Calculations on the gas-phase dissociative electron attachment e⁻ + NiH → Ni⁻ + H with B2GP-PLYP-D3(BJ)//ωB97X-D3(BJ) (remark: not checked against measurements; the double hybrid and the other functionals disagree; spin-contaminated) yield a thermochemical threshold energy at 0 K of 0.94 eV.
With HSE06, we obtain for a pair made of the N vacancy and Ge on the Si site (V(N)–Ge(Si)) in beta-trisilicon tetranitride (charge -2, spin 1/2, on the N site with 3 Si at a mean 1.74 Å, about Cs symmetry, nucleus: N with 2 Si at 1.69 to 1.72 Å and 1 Ge at 2.01 Å, 2.01 Å from the atom with the most spin) a principal ¹⁴N hyperfine value (smallest in size) of -3.73 MHz, a principal ¹⁴N hyperfine value (middle in size) of -3.97 MHz, a principal ¹⁴N hyperfine value (largest in size) of -4.66 MHz and a core-polarization part of the isotropic ¹⁴N hyperfine coupling of 0.36 MHz.
Calculations on an In atom (neighbours O at 2.14, 2.19, 2.19, 2.23, 2.32 and 2.33 Å; nearest metal Zn at 3.04 Å; 4.88 Å from the defect) at an O vacancy (charge +1; the missing O was bonded to 3 In; nearest metals In at 1.9 Å, In at 2.0 Å, In at 2.6 Å, Ga at 2.9 Å and In at 3.1 Å) in low-density amorphous structure of InGaZnO₄ at 5.53 grams per cubic centimetre with r2SCAN (remark: a learned potential made the glass; this form is never the stable one in HSE06) yield a net s spin on the atom (in its PAW sphere) of 0.003 electrons, a net p spin on the atom (in its PAW sphere) of 0.001 electrons and a net d spin on the atom (in its PAW sphere) of 0.001 electrons.
Calculations on the gas-phase reaction BHF2 → BF + HF with optB88-vdW//PBE0-D3(BJ) (remark: not checked against measurements) yield a reaction enthalpy at 298 K of 366.9 kJ/mol.
Calculations on the gas-phase dissociative ionization e⁻ + SeCl3 → SeCl2⁺ + Cl + 2 e⁻ with CCSD(T)//ωB97X-D3(BJ) (remark: not checked against measurements) yield a thermochemical threshold energy at 0 K of 10.24 eV.
Calculations on MeOH adsorbed on 4H-SiC(0001), with one OH on each top Si atom (undissociated, 1.02 molecules/nm²) with HSE06-D3//r²SCAN+rVV10 (remark: not checked against measurements; an idealized termination) yield an adsorption energy (negative if bound) of -0.48 eV.
Calculations on the reaction Ni(tmeda)Cl2(g) + 5/4 Si2H6(g) → NiSi2(s) + tmeda(g) + 1/2 SiCl4(g) + 15/4 H2(g) (tmeda: tetramethylethylenediamine) with CCSD(T) with measured sublimation enthalpies and rev-vdW-DF2's formation energy of the solid yield a reaction enthalpy at 298 K of -1.91 eV.
With r2SCAN, we obtain for a Ga atom (bonded to 4 O; 3.93 Å from the defect) at an O vacancy holding two H (charge 0; as two H on metals; the missing O was bonded to 1 Ga and 3 Zn; nearest metals Zn at 1.6 Å, Ga at 1.9 Å, Zn at 1.9 Å, Zn at 3.0 Å and Zn at 3.2 Å) in amorphous GaZnO_x (Ga/Zn = 1/2) (remark: such values missed their lab check; a learned potential made the glass) a quadrupole coupling C_Q of ⁷¹Ga of 30.1 MHz and a field-gradient asymmetry η of 0.56.
With r²SCAN ΔSCF on HSE06 geometries, we obtain for a Si atom (bonded to 4 C at 1.87 to 1.93 Å; 1.0 Å into the 4H-SiC from the interface) in a stack of SiO₂/4H-SiC(11̄00) (remark: atoms' shifts narrowly missed their lab check; one small model of the interface; the frozen core made Si's shifts 12% too large in test molecules) a core-level Si 2p binding-energy shift (relative to the mean line inside the 4H-SiC) of 0.04 eV.
Calculations on a Pca2_1 Hf₀.₅Zr₀.₅O₂ (001) slab in vacuum (4 cation layers) (polarized along c, alternating planes of hafnium and zirconium, F⁻ attached to the positive face and fluorine substituted for oxygen on the negative face, 1 of each per 26 Å²) with r²SCAN+rVV10 (remark: not checked against measurements) yield a spacing between cation layers 1 and 2 (counted from the polarization's positive face) of 2.386 Å, a spacing between cation layers 2 and 3 (counted from the polarization's positive face) of 2.529 Å and a spacing between cation layers 3 and 4 (counted from the polarization's positive face) of 2.491 Å.
With transition-state theory on rev-vdW-DF2//r²SCAN+rVV10, we obtain for the reaction HfCp(NMe2)3 → Hf(C5H5)(NMe2)2* + NMe2* (HfCp(NMe2)3 = (cyclopentadienyl)tris(dimethylamido)hafnium) at a full inhibitor layer of 1-hexyne (bound by BuCCH → C6H9* + ½ H2; 6.3 per nm²) on clean Ru(0001) (10 Pa gas pressure, 1.57 nm² cell) (remark: not checked against measurements; a surface atom is drawn up, over an unknown barrier; from a constrained structure, not a true saddle; with estimated vibrations) a log10 of the rate constant of the reaction from the adsorbed state in s⁻¹ (250 °C) of -84.8.
Calculations on an isolated neutral Mg–Cu atom pair (lowest-lying state found, measured from the free-atom dissociation limit) with scalar-relativistic ωB97M-V (remark: not checked against measurements) yield an interaction energy (1.6 Å apart) of 3.985 eV, an interaction energy (1.8 Å apart) of 1.338 eV, an interaction energy (2 Å apart) of 0.048 eV and an interaction energy (2.2 Å apart) of -0.526 eV.
With ωB97M-V//r²SCAN+rVV10, we obtain for the ligand transfer F* + SiCl4 → Cl* + SiFCl3, which hands Cl to a top Zr atom (originally bonded to 5 F and 3 O) on F-terminated m-ZrO₂(1̄11) (18.0 F nm⁻²) (1.33 nm^2 surface supercell) (remark: not checked against measurements; includes a rearrangement after desorption; the starting site has a lower form; the surface is metastable, as it has a lower form) a desorption energy of the gaseous product of 0.04 eV.
Calculations on gaseous Te(SiMe3)Cl (name: chloro(trimethylsilyl)tellurium) with ωB97M-V//ωB97X-D3(BJ) yield a Te 5p share of the orbital emptied by vertical ionization of 84 %, a Cl 3p share of the orbital emptied by vertical ionization of 11 % and a root-mean-square radius of the orbital emptied by vertical ionization of 1.8 Å.
Calculations on the gas-phase reaction Si(CH3)3(N(CH3)2) + Si(OH)3(Si(OH)3) → Si(CH3)3(Si(OH)3) + Si(OH)3(N(CH3)2) (second reactant: a molecular model of an oxygen vacancy, which is an Si-Si bond; surface modeled: silica) with transition-state theory with Eckart tunneling on r²SCAN-D4//ωB97X-D3(BJ) (remark: not checked against measurements; part of the path wasn't followed, so the barrier may be higher) yield a log10 of the rate constant in cm³ molecule⁻¹ s⁻¹ (100 °C, high-pressure limit) of -34.0, a log10 of the rate constant in cm³ molecule⁻¹ s⁻¹ (200 °C, high-pressure limit) of -30.7, a log10 of the rate constant in cm³ molecule⁻¹ s⁻¹ (300 °C, high-pressure limit) of -28.5 and a log10 of the rate constant in cm³ molecule⁻¹ s⁻¹ (400 °C, high-pressure limit) of -27.0.
Calculations on the gas-phase reaction SiF3(OH) → SiF2(OH) + F with ωB97M-V//PBE0-D3(BJ) yield a bond dissociation enthalpy at 298 K of 683.1 kJ/mol, a Gibbs energy of reaction at 298 K and 1 bar of 638 kJ/mol, a Gibbs energy of reaction at 500 K and 1 bar of 607 kJ/mol and a Gibbs energy of reaction at 700 K and 1 bar of 576 kJ/mol.
With r²SCAN + Boltzmann transport with a constant mean free path, we obtain for Li₂MgIn (Fm3̄m, cubic) (cell and coordinates from the r²SCAN meta-GGA) (remark: this method missed its lab check) an ordinary weak-field Hall coefficient at 295 K (negative if electron-like) of 1.18 ×10⁻¹⁰ m³/C.
With r²SCAN+rVV10//rev-vdW-DF2, we obtain for the TiSi(210) surface reaction N(CH₃)₂* → CH₃NCH₂* + H* (Si-terminated slab, cell edges b < c < a) (remark: the same calculation in rev-vdW-DF2 missed its lab check) an activation barrier from the adsorbed reactant of 1.05 eV.
Calculations on the gas-phase reaction CH3CH2OH + cyclo[NHSiH2NHSiH2] → CH3CH2OSiH2NHSiH2NH2 (second reactant: a molecular model of a silazane ring of two Si; surface modeled: silicon nitride) with PW6B95-D3(BJ)//ωB97X-D3(BJ) (remark: not checked against measurements; a structure keeps a stray imaginary mode) yield a reaction enthalpy at 298 K of -131.4 kJ/mol.
Calculations on the Se adatom on the (111) surface of copper (Fm3̄m, cubic) (stepped (557) face without reconstruction, close-packed A ledges with square microfacets, 12.4 Å terrace width, one Se adatom per 7.6 Å of ledge, sitting in an hcp hollow halfway across the terrace and binding 3 terrace Cu atoms) with PBEsol (remark: not checked against measurements) yield an energy relative to its best terrace site of 0.10 eV.
With r²SCAN+rVV10, we obtain for a free-standing (112) film of 6 cation layers cut from anatase (I41/amd) TiO2 (with 1 × (O replaced by 2 F) on each face per 29 Å² cell) (remark: not checked against measurements; the k-mesh can miss a band edge) an electron affinity (from the bulk band edge, mean of both faces) of 6.24 eV.
With r²SCAN molecular dynamics, we obtain for one impact of a neutral 5 eV O atom on monoclinic-phase HfO₂(1̄11) without adsorbates (incident along the normal, aimed at a point 0.1 Å from the highest Hf atom, on a line that passes 1.69 Å from O at the top and 0.10 Å from Hf 0.9 Å below the top, slab at 0 K, at the moment of the greatest force on the projectile) (remark: one trajectory, not a mean) a force on the projectile of 29.4 eV/Å, a distance from the projectile to the nearest Hf atom of 1.53 Å and a depth of the projectile (below the host's highest atom, negative above it) of -0.62 Å.
With ωB97M-V//ωB97X-D3(BJ), we obtain for gaseous CF3CO2 (remark: not checked against measurements) an adiabatic ionization energy (the cation is in loosely held pieces) of 7.42 eV.
Calculations on an O atom (bonded to 1 In and 2 Ga; 3.50 Å from the defect) at interstitial H (charge -1; as a hydroxyl; nearest metals Zn at 2.5 Å, Zn at 2.5 Å, Zn at 2.5 Å, Ga at 3.2 Å and Ga at 3.2 Å) in amorphous In-Ga-Zn-O (In:Ga:Zn = 1:2:1) with r2SCAN (remark: not checked against measurements; a learned potential made the glass; metals trap two of the electrons, and in HSE06 such forms are almost never as stable as charge +1; includes a lasting rearrangement of the glass; without the cell's charged background, about 0.2 eV higher per unit of positive charge; with the core hole its sign may differ) yield an initial-state O 1s binding-energy shift (relative to its element's mean in the defect-free film) of 0.12 eV and an initial-state O 1s binding-energy shift (relative to the same atom without the defect) of 0.01 eV.
With ωB97M-V//r²SCAN+rVV10, we obtain for the reaction Ge2H6(g) + H* → GeH3* + GeH4(g) (exchange with a surface group; the molecule's Ge atom gives one of its own H atoms to the leaving group, and takes the surface's) at a surface Si atom that is rebonded to a step on hydrogen-terminated Si(001)-2×1 surface with SB steps in the rebonded configuration (periodic surface cell, 4.73 nm²) (remark: not checked against measurements; the saddle covers only part of the step) an activation barrier (from the adsorbed state) of 1.70 eV, a transition-state energy (relative to the separated reactants) of 1.21 eV, a reverse barrier (from the adsorbed products) of 1.65 eV and an overall barrier (largest rise from any state to a later one, desorption included) of 1.70 eV.
With rev-vdW-DF2, we obtain for the decomposition of surface-bound MoBr₄ to surface-bound MoBr₃ and Br on Mo(110) with 5.3 coadsorbed I atoms per nm² (cell cross-section 1.12 nm^2) (remark: the barrier may be too high, as the path starts above the reactants' lowest state; the layer rearranges into a higher form than its reference, and a lower one may exist; the barrier may be too low, as DFT didn't follow the whole path) a Mo-Br distance in the transition state (breaking bond) of 3.12 Å, a magnitude of the transition state's imaginary frequency (rigid slab) of 53 cm-1, a net Bader charge on the adsorbate in the transition state of -0.97 e and a zero-point correction to the forward barrier of -0.01 eV.
Calculations on amorphous W2N (without spin) with r2SCAN (remark: a learned potential made the glass) yield a mean Bader charge of N of -1.51 e and a mean Bader charge of W of 0.76 e.
Calculations on gaseous OsOCl (name: chlorooxoosmium) with CCSD(T)//ωB97X-D3(BJ) (remark: not checked against measurements; a ground state's spin is unsure) yield an adiabatic ionization energy of 9.39 eV.
Calculations on the reaction O-[C6H15Si]* + Hf(NMe2)4 → O-Hf(NMe2)3* + [C6H15Si]NMe2 (Hf(NMe2)4 = tetrakis(dimethylamido)hafnium) at a full inhibitor layer of butyl(dimethylamino)dimethylsilane (bound by SiMe2(nBu)(NMe2) + H* → SiC6H15* + C2H7N; 2.1 per nm²), less one molecule per cell, on amorphous SiO₂ with 4.1 OH/nm² (10 Pa gas pressure, 1.45 nm² cell) with transition-state theory on ωB97M-V//r²SCAN+rVV10 (remark: not checked against measurements; an unconfirmed saddle; one patch of a glass that a learned potential made; the slab has a lower form; with estimated vibrations) yield a log10 of the rate constant of the reaction from the adsorbed state in s⁻¹ (250 °C) of -7.3.
With ωB97M-V//ωB97X-D3(BJ), we obtain for the gas-phase dissociation AlMe(iBu)⁻ → Al(iBu) + CH3⁻ (remark: not checked against measurements) a dissociation energy at 0 K of 2.82 eV.
With HSE06, we obtain for a Cl interstitial defect (Clᵢ) in germanium (lowest-energy structure on the migration pathway) (remark: a rival form or path lies close; the same calculation in r2SCAN missed its lab check) a lowest principal value of the elastic dipole (positive if it expands the crystal) (charge +1, Fermi level at the valence band top) of 5.6 eV, a middle principal value of the elastic dipole (positive if it expands the crystal) (charge +1, Fermi level at the valence band top) of 6.7 eV and a highest principal value of the elastic dipole (positive if it expands the crystal) (charge +1, Fermi level at the valence band top) of 24.8 eV.
With r²SCAN-D4//PBE0-D3(BJ), we obtain for the gas-phase reaction MoCl4(NCMe)2 + SiH4 → MoHCl3(NCMe)2 + SiH3Cl (NCMe: acetonitrile) (remark: not checked against measurements) a reaction enthalpy at 298 K of 35.3 kJ/mol.